trigonal S2Ti [P-3m1]
functional: rVV10
lattice constant a: 3.440 Å
c-axis lattice parameter: 5.724 Å
expt.: a = 3.41, c = 5.702 Å (298 K, powder X-ray diffraction)